Crystal, Symmetry, Functional, Result
NaAlTe2, Pna21, r2SCAN+rVV10, volume 31.5 Å³ per atom
triclinic ordered K₀.₅Na₀.₅H₂N₃O₉, "P1, #1", r2SCAN+D3, energy of formation -0.66 eV per atom
trigonal tungsten hexaazide, "P3̄, #147", G0W0 with spin-orbit coupling, theoretical band gap 3.48 eV
monoclinic Hf₁₆Ta₂CdGa₄C₁₂Bi₄, "P2/m, #10", r2SCAN+rVV10, energy of formation -0.84 eV per atom